Computed values

As measured, YB4 (P4/mbm) has a density of 4.36 g/cm³ (tetragonal). Within r2SCAN+rVV10, yttrium tetraboride (P4/mbm) is found to have a density of 4.35 g/cm³, an energy above competing phases of -121 meV/atom, a cohesive energy of 6.58 eV/atom and a states at Fermi level of 0.10 per eV per atom.
Within r2SCAN+U, Ni7CaBa8F32 (P1) is found to have a density of 4.99 g/cm³ and an energy above competing phases of 15 meV/atom.
Within r2SCAN+rVV10, NbSeS (R3m) is found to have a density of 5.34 g/cm³, an energy above competing phases of 13 meV/atom and a cohesive energy of 5.30 eV/atom.
Within r2SCAN+rVV10, RuHg12Mg3S16 (Fmm2) is found to have a density of 6.58 g/cm³, an energy above competing phases of 140 meV/atom and a cohesive energy of 2.61 eV/atom.
IrLa4 (Pbcm) (no spin) was studied in DFT-r2SCAN, where its density equals 7.43 g/cm³, its cohesive energy equals 4.96 eV/atom and its states at Fermi level equals 1.319 per eV per atom.
CuRuTb (Imma) was studied in r2SCAN+rVV10, where its density equals 10.73 g/cm³, its energy above competing phases equals -17 meV/atom and its states at Fermi level equals 0.56 per eV per atom.
MnMoV6 (P4/mmm) was studied in DFT-r2SCAN, where its density equals 7.12 g/cm³, its energy above competing phases equals 45 meV/atom, its cohesive energy equals 4.67 eV/atom and its states at Fermi level equals 1.11 per eV per atom.
Ca3NF3 (Pm-3m) was studied in r2SCAN+rVV10, where its density equals 2.95 g/cm³, its energy above competing phases equals 43 meV/atom and its cohesive energy equals 5.13 eV/atom.
Within DFT-r2SCAN, Pt5Ir (P-3m1) is found to have a density of 21.39 g/cm³, an energy above competing phases of 27 meV/atom, a cohesive energy of 5.89 eV/atom and a states at Fermi level of 1.62 per eV per atom.
ZnBa2TeO6 (Fm-3m) was studied in DFT-r2SCAN, where its density equals 6.93 g/cm³, its energy above competing phases equals -41 meV/atom and its cohesive energy equals 4.69 eV/atom.
Measurements on ZnSe (F-43m) find a density of 5.27 g/cm³ (Irtran 4) and a cohesive energy of 2.58 eV per atom (printed per chemical bond, four bonds per atom pair). zinc-blende ZnSe was studied in DFT-r2SCAN, where its density equals 5.27 g/cm³, its energy above competing phases equals -527 meV/atom and its cohesive energy equals 2.85 eV/atom.
Sn6PbLa3 (Cmmm) was studied in DFT-r2SCAN, where its density equals 7.60 g/cm³, its energy above competing phases equals 2 meV/atom, its cohesive energy equals 4.08 eV/atom and its states at Fermi level equals 0.38 per eV per atom.
Within r2SCAN+rVV10, Mg3Te2Se (Cmc2_1) is found to have a density of 3.67 g/cm³, an energy above competing phases of 13 meV/atom and a cohesive energy of 3.36 eV/atom.
Within DFT-r2SCAN, ordered Hf0.5Ti0.5Ru (P4/mmm) is found to have a density of 11.37 g/cm³, an energy above competing phases of 30 meV/atom, a cohesive energy of 6.73 eV/atom and a states at Fermi level of 0.19 per eV per atom.
NiBe2 (Fddd) was studied in DFT-r2SCAN, where its density equals 5.00 g/cm³, its energy above competing phases equals 19 meV/atom, its cohesive energy equals 4.42 eV/atom and its states at Fermi level equals 0.24 per eV per atom.
ScNiMg2PO3 (P4/nmm) was studied in DFT-r2SCAN, where its density equals 3.62 g/cm³, its energy above competing phases equals 475 meV/atom, its cohesive energy equals 5.07 eV/atom and its states at Fermi level equals 0.19 per eV per atom.